Simulation summary

Calculations on Zn(hfac) adsorbed on Ir(111) (hfac: hexafluoroacetylacetonate) with rev-vdW-DF2 (remark: this method missed its lab check) yield a formation energy (against Zn(s), H2O(g), CH4(g), HF(g) and H2(g)) of 7.59 eV. With CCSD(T)//ωB97X-D3(BJ), we obtain for the gas-phase dissociative ionization e⁻ + ZrClI → ZrCl⁺ + I + 2 e⁻ (remark: not checked against measurements) a thermochemical threshold energy at 0 K of 10.44 eV. Calculations on the reaction O-H* + B2H6 → O-B2H5* + H2 on dried amorphous SiO2 surface exposing strained Si sites (free OH density 1.4 nm⁻²) (1.45 nm² slab cell, gas phase at 10 Pa) with transition-state theory on rev-vdW-DF2//r2SCAN+rVV10 (remark: this method missed its lab check on sticking probabilities; one patch of a glass that a learned potential made; other bonds change too; the slab has a lower form; with estimated vibrations) yield a log10 of the rate constant of the reaction from the adsorbed state in s⁻¹ (250 °C) of 0.7. With r2SCAN on HSE06 geometries, we obtain for the (N_{O}–C_{Al}) defect complex in α-Al2O3 (R-3c, No. 167) (charge -1, spin 1/2, about C1 symmetry, nucleus: Al with 5 O at 1.76 to 2.08 Å and 1 N at 1.99 Å, 2.96 Å from the atom with the most spin) (remark: this charge is never the stable one; the isotropic part lacks core polarization) an isotropic ²⁷Al hyperfine coupling a of 68.7 MHz and an axial ²⁷Al hyperfine coupling b (A∥ = a + 2b) of 3.79 MHz.